{"formula": "hexagonal Ga3 Ni2 Y1", "sg": "P6/mmm", "xc": "r2SCAN", "mean atomic volume [Å³/atom]": 15}
{"formula": "tetragonal N1 Ni1 Si1 Sr1", "sg": "P4/nmm", "xc": "r2SCAN", "mean atomic volume [Å³/atom]": 15}
{"formula": "orthorhombic ordered RuGa0.75Al0.25", "sg": "Pmmm", "xc": "r2SCAN", "daylight transmittance of a 10 nm film [%]": 55, "width of the energy range where the principal components of Re ε differ in sign [eV]": 0.00, "average interband ε₂ between 800 and 2500 nm": 9.3}
{"formula": "tetragonal F7 Rb1 Tl2 Zn2", "sg": "I4/mmm", "xc": "r2SCAN", "electron eff. mass (ab plane) [m0]": 0.52}